r2SCAN meta-GGA gives F on O's site next to interstitial F in InGaZnO4 in P2/m (Ga and Zn ordered in rows, charge 0, on the O site with 2 Ga at 1.89 to 1.90 Å and 2 Zn at 1.99 to 2.34 Å) a Bader charge on a single O atom at 4.0 Å from the defect centre of -1.30 e, a Bader charge on a single Ga atom at 4.6 Å from the defect centre of 1.92 e, a Bader charge on a single O atom at 5.0 Å from the defect centre of -1.31 e and a Bader charge on a single O atom at 5.4 Å from the defect centre of -1.31 e.